## the reaction Ti(NH3)I2* → Ti(NH3)I* + I* on N/Ti-terminated TiN(100)
RPBE//rev-vdW-DF2 results
remark: this method puts whole depositions too far uphill
ΔE of reaction with adsorbates at infinite separation: 0.73 eV

## clean Ru(0001), reaction [CHO2]* + Ru(tmm)(CO)3 → [CHO2]Ru(tmm)(CO)2* + CO (Ru(tmm)(CO)3 = tricarbonyl(trimethylenemethane)ruthenium) at a full inhibitor layer of HCOOH (bound by HCOOH → CHO2* + ½ H2; 7.6 per nm²), simulation cell cross-section 1.57 nm²
r²SCAN+rVV10 results
remark: not checked against measurements
final-state energy with products adsorbed, relative to reactants at infinite separation: 1.17 eV
reaction energy from the separated reactants to the separated products: 1.38 eV

## clean W(110), reaction PhSH → SPh* + H* (by S-H scission; PhSH = benzenethiol), simulation cell cross-section 1.13 nm²
rev-vdW-DF2//r²SCAN+rVV10 results
remark: not checked against measurements
final-state energy with products adsorbed, relative to reactants at infinite separation: -5.20 eV

## amorphous SiO2 with 4.1 OH per nm², reaction O-H* + RuCp2 → O-Ru(C5H5)* + CpH (RuCp2 = bis(cyclopentadienyl)ruthenium) at a full inhibitor layer of butylphosphonic acid (bound by BuPO3H2 + OH* → PC4H10O3* + H2O; 3.4 per nm²), less one molecule per cell,, 1.45 nm² cell
r²SCAN+rVV10 results
remark: not checked against measurements; one patch of a glass that a learned potential made; the slab has a lower form
final-state energy with products adsorbed, relative to reactants at infinite separation: 0.70 eV

## *CH₂CHCH₂ → *CH₂CHCH + *H over Rh(111)
r²SCAN+rVV10//rev-vdW-DF2 results
remark: not checked against measurements; the slab's lower magnetic state isn't used
ΔE of reaction with adsorbates at infinite separation: 0.00 eV

## the reaction CH2CH* → CH2* + CH* on Si-terminated hexagonal MoSi2(10-11)
r²SCAN+rVV10//rev-vdW-DF2 results
remark: not checked against measurements
ΔE of reaction with adsorbates at infinite separation: -0.29 eV

## transfer of one hydrogen atom from adsorbed MoO₂(NH)Cl to the Mo/N-terminated β-Mo₂N(001) surface to leave adsorbed MoO₂NCl
optB88-vdW//rev-vdW-DF2 results
remark: this method puts whole depositions too far uphill; the program warned about an electronic state
ΔE of reaction with adsorbates at infinite separation: 0.36 eV

## *BHF₂ → *BF₂ + *H over Mo(110)
optB88-vdW//rev-vdW-DF2 results
remark: not checked against measurements
ΔE of reaction with adsorbates at infinite separation: 0.01 eV

## a-Si₃N₄ surface bearing 4.3 NH₂ groups and 4.3 NH groups per nm², reaction C2H5S2* + H* → ethanedithiol at a full inhibitor layer of 1,2-ethanedithiol (bound by ethanedithiol + NH2* → C2H5S2* + NH3; 3.4 per nm²), simulation cell cross-section 1.16 nm²
optB88-vdW//r²SCAN+rVV10 results
remark: r2SCAN+rVV10 missed its lab check on layers' densities and losses; its edge-sharing tetrahedra may be unusually reactive; one patch of a glass that a learned potential made; the reference surface relaxed to a lower form; the slab has a lower form
ΔE_rxn to the separated products: 3.43 eV

## the reaction CH2C(N)NH2* → CH2C(N)NH* + H* on Ni/Si-terminated NiSi(111)
RPBE//rev-vdW-DF2 results
remark: not checked against measurements
ΔE of reaction with adsorbates at infinite separation: -0.26 eV

## clean Cu(111), reaction HfI4 → HfI3* + I* at a full inhibitor layer of acetic acid (bound by AcOH → C2H3O2* + ½ H2; 6.7 per nm²), less one molecule per cell,, simulation cell cross-section 1.48 nm²
r²SCAN+rVV10 results
remark: not checked against measurements; the inhibitors move aside, over an unknown barrier
final-state energy with products adsorbed, relative to reactants at infinite separation: -2.76 eV

## dissociation of adsorbed Hf(NH)I₄ into adsorbed Hf(NH)I₃ and I on the Hf/N-terminated HfN(100) surface
rev-vdW-DF2 results
remark: this method puts whole depositions too far uphill; the program warned about an electronic state
ΔE of reaction with adsorbates at infinite separation: -0.93 eV

## F-terminated Si(100)-(2×1) (one F per dimer atom), etch step (*Si)CF3 → *SiF + CF2(g) (CF2 leaving; once the site has reacted with 2 F2; C in place of the reacting Si atom), supercell cross-section 1.18 nm²
rev-vdW-DF2//r²SCAN+rVV10 results
remark: r2SCAN+rVV10 missed its lab check on desorption; may include the relief of strain in an etched pit; other bonds change too
ΔE_rxn (to separated products): 1.24 eV
desorption energy E_des of the volatile product: 0.33 eV

## reaction CH3CH(CH3)NC(CH3)(O)NCH(CH3)CH3* → iPr-amd* + O* on Co(0001), iPr-amd: N,N'-diisopropylacetamidinate
optB88-vdW//rev-vdW-DF2 results
remark: not checked against measurements
ΔE of reaction with adsorbates at infinite separation: -1.55 eV

## SiFN(CH₃)₂* → SiN(CH₃)₂* + F* on the Si-terminated C54-TiSi₂(111) surface
optB88-vdW//rev-vdW-DF2 results
remark: not checked against measurements
ΔE of reaction with adsorbates at infinite separation: 0.46 eV

## a-HfO₂ slab with 6.7 surface OH per nm², reaction O-H* + Mo(C6H6)2 → O-Mo(C6H6)(C6H6·H)*, simulation cell cross-section 1.19 nm²
HSE06-D3(BJ)//r²SCAN+rVV10 results
remark: not checked against measurements; a structure isn't fully relaxed; one patch of a glass that a learned potential made
final-state energy with products adsorbed, relative to reactants at infinite separation: 0.01 eV

## the reaction CH2C* → CHC* + H* on Si-terminated TiSi(210) (axes b < c < a)
rev-vdW-DF2 results
remark: not checked against measurements
ΔE of reaction with adsorbates at infinite separation: 0.31 eV

## a-Al₂O₃ slab with 7.2 surface OH per nm², reaction Mo(CO)6 → Mo(CO)5* + CO at a full inhibitor layer of HCOOH (bound by HCOOH + OH* → CHO2* + H2O; 4.5 per nm²), simulation cell cross-section 1.11 nm²
HSE06-D3(BJ)//r²SCAN+rVV10 results
remark: not checked against measurements; one patch of a glass that a learned potential made; the slab has a lower form
final-state energy with products adsorbed, relative to reactants at infinite separation: 1.21 eV
reaction energy from the separated reactants to the separated products: 1.40 eV

## amorphous SiBCN (hydrogen content 8 at.%, cell composition Si₂₈B₂₄N₅₄C₈H₁₀), reaction B-N + H2 → B-H + H-N of one molecule with one B-N bond, one site selected for a low TS, d(B–N) = 1.46 Å, neighbors: 1 N + 2 C (attacked B), 1 B + 2 Si (leaving N), angles to the bond at N = 98°, 130°
r²SCAN+rVV10 results
remark: this method missed its lab check on reaction energies; the glass is a bond-switching model; this glass's gap and easiest reactions may be those of defects; the attacked bond doesn't fully break
ΔEr with respect to the isolated gas molecule and the empty glass host (exothermic if < 0): -0.66 eV

## c-[CCCH₂CHCCHCH₂CH]* + O* → c-[CCCH₂CHCCCH₂CH]* + OH* on Ir(111)
RPBE//rev-vdW-DF2 results
remark: not checked against measurements
ΔE of reaction with adsorbates at infinite separation: 0.16 eV

## F-terminated Ge(100)-(2×1) (one F per dimer atom), etch step (*Ge)GeF3 + HF(g) → *GeH + GeF4(g) (HF breaking the last Ge-Ge back bond; once the site has reacted with 2 F2), supercell cross-section 1.28 nm²
RPBE//r²SCAN+rVV10 results
remark: not checked against measurements; may include the relief of strain in an etched pit
reaction energy from separated reactants to separated products: -0.53 eV

## the reaction IrCl(CO)* → Ir(CO)* + Cl* on Al/Ir-terminated IrAl(110)
r²SCAN+rVV10//rev-vdW-DF2 results
remark: this method puts whole depositions too far uphill
ΔE of reaction with adsorbates at infinite separation: 0.43 eV

## the reaction TiCpCl3* + AlH(CH3)2* → TiCpCl2* + AlH(CH3)2Cl* on Al-terminated γ-TiAl(110)
optB88-vdW//rev-vdW-DF2 results
remark: this method puts whole depositions too far uphill; a bond is so stretched that an adsorbate may be little more than its pieces
ΔE of reaction with adsorbates at infinite separation: -0.86 eV

## the reaction SiClF2* → SiClF* + F* on Ni-terminated δ-Ni2Si(100) (axes b < a < c)
RPBE//rev-vdW-DF2 results
remark: not checked against measurements
ΔE of reaction with adsorbates at infinite separation: 0.81 eV